First-principles data

With PBE+D3(BJ), we obtain for a neutral O interstitial in PtTe2 in P-3m1 (27-atom cell) a near-Fermi-level density of states (DOS, window half-width ≈ 0.4 eV) of 0.358 states/eV per atom.
Calculations on the (11$\bar{2}$0) surface of ordered In$_{0.6}$Al$_{0.4}$P$_{0.6}$As$_{0.4}$ in No. 160 (d$_{slab}$ = 8.2 Å) with r2SCAN+D4 (remark: doubtful: it includes the strain energy of another functional's geometry) yield a γ$_{surf}$ of 0.76 J m-2.
Calculations on an isolated sheet of ordered AlTe$_{0.5}$Se$_{0.5}$ with DFT-r2SCAN (remark: doubtful) yield a conduction band minimum below the vacuum level of 3.58 eV.
With DFT-PBE, we obtain for vanadium incorporated on the Zr sublattice in ordered Hf$_{0.5}$Zr$_{0.5}$Si$_{0.5}$Ge$_{0.5}$O$_4$ in No. 82 (sublattice concentration 1/4) a lattice parameter along the a axis of 4.824 Å, a cell length c of 10.51 Å, an average distance from the dopant site to its 8 nearest neighbors of 2.136 Å and a relative change in mean atomic volume of -1.666 %.
Calculations on a neutral Ti vacancy (site 2 of 2) in Ti2SiGe in Pmmm (under -1.2% of biaxial strain in the (100) plane (on the ordered crystal's own axes), 32-atom cell) with DFT-PBE yield a near-Fermi-level density of states (DOS, window half-width ≈ 0.4 eV) of 0.689 states/eV per atom.
With vdW-DF2, we obtain for a neutral Cu interstitial in SnOS in P213 (24-atom cell) a calculated HOMO-LUMO gap of 0.000 eV.
With DFT-PBEsol, we obtain for the (10$\bar{1}$0) surface of TaCrC$_2$ in No. 166 (d$_{slab}$ = 4.4 Å) a γ$_{surf}$ of 3.22 J m-2.
Calculations on an isolated sheet of SnPbO$_2$ in No. 99 (layer count 1) with rev-vdW-DF2 yield an orientationally averaged effective hole mass (harmonic average) of 5.880 m_e.